{"compound": "DyNbO4", "space_group": "P2/c", "method": "MACE-MPA-0 (machine-learned potential)", "volume [Å³ per atom]": 12.6}
{"compound": "Cu3PtAl12", "space_group": "Im-3m", "method": "GGA-PBE", "volume [Å³ per atom]": 15.2}